| formula | space group | method | enthalpy of formation [eV/atom] |
|---|---|---|---|
| hexagonal CePdSb | P6₃/mmc | r²SCAN | -1.19 |
| rhombohedral Y₇NBr₁₂ | R-3 | r²SCAN+rVV10 | -1.92 |